DFT results

1. α-quartz SiO$_{2}$, Zn diffusing interstitially, charge state +2: RPA+ on HSE06's orbitals (remark: this method missed its lab check) migration barrier (along [0 0 1]) 0.12 eV
2. MnGe2F6 (space group P21/c), (10-1) surface, ending in F over F and F: r²SCAN+U tensile surface stress averaged over directions 0.6 N/m